First-principles data

Cu(100) surface carrying 3.9 adsorbed chlorine atoms per nm², with no termination before adsorption, removal of one surface atom as CuCl2(g), 1.01 nm² cell by r2SCAN+rVV10 (remark: not checked against measurements; an upper bound) -> energy of removal at the most favourable site found, using surface ligands where any are needed 5.21 eV
originally adsorbate-free Si(100) with buckled dimer rows in p(2×2) order, with 1.7 HF nm⁻² added by adsorption, removal of one surface atom as SiF(g), 1.18 nm² cell by HSE06//r2SCAN+rVV10 (remark: not checked against measurements; an upper bound) -> energy of removal at the most favourable site found, using surface ligands where any are needed 6.10 eV
Si0.5Ge0.5(100)-(2×1) with one Cl on each dimer atom, after exchanging 6.5 Cl per nm² for F, removal of one surface atom as SiF4(g), 1.23 nm² cell by HSE06//r2SCAN+rVV10 (remark: not checked against measurements; a rebuilt layer, which a real surface needn't reach; an upper bound; one random arrangement of the alloy) -> energy of removal at the most favourable site found, using surface ligands where any are needed 1.91 eV
initially clean rutile TiO2(110) with 2.6 adsorbed HCl molecules per nm², removal of one surface atom as H2O(g), 1.15 nm² cell by r2SCAN+rVV10 (remark: not checked against measurements; an upper bound; sensitive to the slab's thickness) -> energy of removal at the most favourable site found, using surface ligands where any are needed 2.30 eV
Al(110) surface carrying 6.7 adsorbed chlorine atoms per nm², with no termination before adsorption, removal of one surface atom as AlCl3(g), 0.90 nm² cell by r2SCAN+rVV10 (remark: not checked against measurements; an upper bound) -> energy of removal at the most favourable site found, using surface ligands where any are needed 1.73 eV
rearranged form of fluorinated wurtzite ZnO(10-10), with F, after adsorbing 3.0 HF per nm², removal of one surface atom as H2O(g), 1.34 nm² cell by r2SCAN+rVV10 (remark: not checked against measurements; a rebuilt layer, which a real surface needn't reach; an upper bound) -> energy of removal at the most favourable site found, using surface ligands where any are needed 2.36 eV
initially bare amorphous InGaZnO4 surface after substitution of 2 F for each of 7.7 O atoms per nm², removal of one surface atom as GaF3(g), 1.16 nm² cell by r2SCAN+rVV10 (remark: not checked against measurements; a rebuilt layer, which a real surface needn't reach; an upper bound; one patch of a glass that a learned potential made) -> energy of removal at the most favourable site found, using surface ligands where any are needed 3.79 eV
pristine AlN(10-10) after adsorption of 6.5 HF/nm², removal of one surface atom as NH3(g), 0.93 nm² cell by HSE06//r2SCAN+rVV10 (remark: not checked against measurements; an upper bound) -> energy of removal at the most favourable site found, using surface ligands where any are needed 6.25 eV
rearranged form of bare monoclinic HfO2(001), after adsorbing 2.8 HF per nm², removal of one surface atom as H2O(g), 1.05 nm² cell by HSE06//r2SCAN+rVV10 (remark: not checked against measurements; a rebuilt layer, which a real surface needn't reach; an upper bound) -> energy of removal at the most favourable site found, using surface ligands where any are needed 1.93 eV